Computed values

## B1 zinc monoxide, under uniaxial strain of +1% in the [001] direction
PET-OMat-S (machine-learned potential) results
E_strained − E_unstrained: 0.267 meV per atom
applied uniaxial stress (σ > 0 for tension): 0.875 GPa

## InSnGaF6 in P3
rVV10 results
enthalpy of formation: -2.40 eV atom⁻¹

## nickel cyanamide (NiCN2) in Cmcm
HSE06 results
net spin moment: 0.00 μB per atom

## CoMn in P4/mmm
LDA results
net spin moment: 0.25 μB per atom